Calculated properties

| Compound | Symmetry | Functional | Formation enthalpy [eV/atom] |
|---|---|---|---|
| V2TaNbC4 | P4/mmm | DFT-PBE | -0.51 |
| trigonal GeSSe | P3m1, no. 156 | PBEsol+D3 | -0.26 |
| tetragonal Al2InNAs2 | I-4m2, no. 119 | DFT-PBEsol | -0.35 |
| Pb2MgS3 | P-3m1 | DFT (LDA) | -0.89 |